| Formula | Space group | Case | expt. | Method | Result |
|---|---|---|---|---|---|
| Fe3Ru3Ag | Pmm2 | - | - | r²SCAN | ρ 10.20 g/cc; formation energy ΔEcp relative to the most competing phases 78 meV atom⁻¹; cohesive energy 5.03 eV/atom; total DOS at the Fermi energy 0.71 per eV per atom |
| NbVCo | P4122 | - | - | GGA-PBEsol | ρ 8.36 g/cc; formation energy ΔEcp relative to the most competing phases 27 meV atom⁻¹; total DOS at the Fermi energy 1.36 per eV per atom |
| CuMoO3 | C2/c | - | - | r²SCAN | ρ 4.47 g/cc; cohesive energy 5.20 eV/atom |
| MnGeS3 | C2221 | - | - | r²SCAN | ρ 3.20 g/cc; formation energy ΔEcp relative to the most competing phases 12 meV atom⁻¹; cohesive energy 3.87 eV/atom |
| BiMg3O5 | P1 | - | - | r²SCAN+rVV10 | ρ 5.60 g/cc; formation energy ΔEcp relative to the most competing phases 99 meV atom⁻¹; cohesive energy 4.78 eV/atom |
| Ga5Si | P-1 | - | - | r²SCAN | ρ 5.37 g/cc; formation energy ΔEcp relative to the most competing phases 32 meV atom⁻¹; cohesive energy 3.11 eV/atom; total DOS at the Fermi energy 0.13 per eV per atom |
| TaZn2 | Fd-3m | spin-restricted | - | r²SCAN | ρ 11.87 g/cc; cohesive energy 3.79 eV/atom; total DOS at the Fermi energy 0.376 per eV per atom |
| Na3TbHfO5 | C2/m | - | - | r²SCAN | ρ 6.23 g/cc; formation energy ΔEcp relative to the most competing phases 23 meV atom⁻¹ |
| Ga2O | P4/nmm | - | Ga2O (phase not stated): density 4.77 g/cm³ | r²SCAN | ρ 5.20 g/cc; formation energy ΔEcp relative to the most competing phases 160 meV atom⁻¹; cohesive energy 3.86 eV/atom; total DOS at the Fermi energy 0.22 per eV per atom |
| GeTaO4 | Cc | - | - | r²SCAN | ρ 7.50 g/cc; formation energy ΔEcp relative to the most competing phases 53 meV atom⁻¹; cohesive energy 6.30 eV/atom |
| Mg2Fe2Se5 | C2 | - | - | r²SCAN+rVV10 | ρ 4.24 g/cc; formation energy ΔEcp relative to the most competing phases 167 meV atom⁻¹; cohesive energy 3.69 eV/atom |
| Cu2Cr2GeO6 | C2/m | - | - | r²SCAN+U | ρ 5.18 g/cc; formation energy ΔEcp relative to the most competing phases 56 meV atom⁻¹ |